With r2SCAN meta-GGA, we obtain for NaCuMnTeSe (space group P3m1, #156) ((3,3) superlattice) a largest local magnetic moment (spin contribution) of 4.361 Bohr magnetons.
With MGGAC, we obtain for Rb2MnBr4 (space group I4/mmm, #139) (remark: not the ground state) a largest local magnetic moment (spin contribution) of 4.577 Bohr magnetons.